First-principles data

At the r2SCAN meta-GGA level, a cubic Ni$_4$N(111) slab (top layer half a plane of N, then 4 Ni) shows a directionally averaged tensile surface stress of 1.5 N/m.
At the r2SCAN+U level, a NiAgF$_5$(100) slab in C2/c (top layer F, then F and AgNiF) shows a directionally averaged tensile surface stress of 0.5 N/m.
According to r2SCAN+rVV10, the (110) surface of In2SbP in I-42d (ending in In over SbP) has a directionally averaged tensile surface stress of 0.5 N/m.
According to r2SCAN meta-GGA, a Mg$_2$La(10-10) slab in P6$_3$/mmc (top layer La$_2$Mg, then 2 Mg) has a directionally averaged tensile surface stress of 0.4 N/m.
At the r2SCAN meta-GGA level, the (100) surface of YPd2In in Fm-3m (ending in half a plane of Pd over YIn) shows a directionally averaged tensile surface stress of 0.9 N/m.
At the r2SCAN meta-GGA level, a Mn(110) slab in P4$_1$32 (top layer half a plane of Mn, then Mn) shows a directionally averaged tensile surface stress of 0.3 N/m.
According to r2SCAN meta-GGA, a Ti$_2$P(10-10) slab in P-62m (top layer Ti, then P, Ti and Ti$_2$P) has a directionally averaged tensile surface stress of 1.5 N/m.
According to r2SCAN meta-GGA, an antiperovskite IrMn$_3$N(110) slab in Pm-3m (top layer half a plane of Mn, then MnIrN) has a directionally averaged tensile surface stress of 1.0 N/m.
According to r2SCAN meta-GGA, a (010)-oriented surface of bismite (Bi$_2$O$_3$) (top layer O, then Bi) has a directionally averaged tensile surface stress of 0.5 N/m.
At the r2SCAN+rVV10 level, a GaHg$_2$CuTe$_4$(110) slab in I-42m (top layer half a plane of Hg$_2$Te$_2$, then CuGaTe$_2$) shows a directionally averaged tensile surface stress of 0.2 N/m.
According to r2SCAN meta-GGA, an AlHfSc$_2$C(101) slab in P4/mmm (top layer half a plane of ScHf, then ScAlC) has a directionally averaged tensile surface stress of 0.6 N/m.
According to r2SCAN meta-GGA, a Mg$_3$BN$_3$(110) slab in P4/mmm (top layer Mg$_3$BN$_3$, then Mg$_3$BN$_3$) has a directionally averaged tensile surface stress of 2.8 N/m.
According to r2SCAN meta-GGA, a D0a Cu$_3$Ti(001) slab (top layer 2 Cu, then Cu) has a directionally averaged tensile surface stress of 1.9 N/m.
According to r2SCAN meta-GGA, an Au$_2$Ba$_3$(10-11) slab in R-3 (top layer BaAu, then Ba) has a directionally averaged tensile surface stress of 0.0 N/m.
According to r2SCAN meta-GGA, a Ho$_5$Ge$_3$C(10-11) slab in P6$_3$/mcm (top layer half a plane of C, then Ho) has a directionally averaged tensile surface stress of 0.7 N/m.
According to r2SCAN meta-GGA, an AlAuEr(001) slab in Pnma (top layer Er, then Au) has a directionally averaged tensile surface stress of 2.1 N/m.
According to r2SCAN meta-GGA, a VKP$_2$S$_7$(001) slab in C2 (top layer half a plane of K, then S) has a directionally averaged tensile surface stress of -0.1 N/m.
According to r2SCAN meta-GGA, a Hf$_3$Ge(100) slab in P4$_2$/n (top layer Hf, then Ge and Hf) has a directionally averaged tensile surface stress of 1.4 N/m.
At the r2SCAN meta-GGA level, the (01-12) surface of Sr2Pd3Ge in R-3m (ending in half a plane of PdGe over Sr) shows a directionally averaged tensile surface stress of 1.6 N/m.
At the r2SCAN meta-GGA level, an AgPdBa$_6$(10-10) slab in P-31c (top layer half a plane of Ba$_4$Pd$_2$, then Ba$_4$Ag) shows a directionally averaged tensile surface stress of 0.1 N/m.
According to r2SCAN+rVV10, a Sn$_2$SiS$_4$(010) slab in P2$_1$/c (top layer S, then S and S) has a directionally averaged tensile surface stress of 0.0 N/m.
At the r2SCAN meta-GGA level, a Mg$_2$Ca$_3$Ba$_2$(110) slab in Cmmm (top layer Ca, then Ba) shows a directionally averaged tensile surface stress of 0.3 N/m.
According to r2SCAN meta-GGA, the (100) surface of ScMgCo4 in F-43m (ending in half a plane of Mg over 2 Co) has a directionally averaged tensile surface stress of 1.9 N/m.
According to r2SCAN+rVV10, a Ba$_4$P$_2$O(110) slab in Cmce (top layer half a plane of O, then P) has a directionally averaged tensile surface stress of 0.1 N/m.
According to r2SCAN+rVV10, the (102) surface of ZrS3 in P21/m (ending in S over S, Zr, S, S, S and S) has a directionally averaged tensile surface stress of 0.2 N/m.
According to r2SCAN meta-GGA, the (101) surface of LaCo2As2 in I4/mmm (ending in half a plane of La over Co) has a directionally averaged tensile surface stress of 0.1 N/m.
According to r2SCAN meta-GGA, an ordered In$_{0.75}$Al$_{0.25}$N(010) slab in Cm (top layer In$_3$AlN$_4$, then In$_3$AlN$_4$) has a directionally averaged tensile surface stress of -0.3 N/m.
At the r2SCAN meta-GGA level, an orthorhombic TiGdO$_3$(001) slab (top layer 2 O, then O) shows a directionally averaged tensile surface stress of 3.7 N/m.
According to r2SCAN meta-GGA, an Ag$_2$Zr(001) slab in I4/mmm (top layer Ag, then Zr) has a directionally averaged tensile surface stress of 3.4 N/m.
At the r2SCAN meta-GGA level, the (100) surface of La2Ni2In in Pbam (ending in La over Ni) shows a directionally averaged tensile surface stress of 0.7 N/m.
According to r2SCAN meta-GGA, hexagonal Pb₃NiEr₅ (101̄0) in No. 193 (Pb-terminated, with Er beneath) has a directionally averaged tensile surface stress of 1.4 N/m.
According to r2SCAN meta-GGA, a LiSCN(100) slab in Pnma (top layer S, then C) has a directionally averaged tensile surface stress of 0.5 N/m.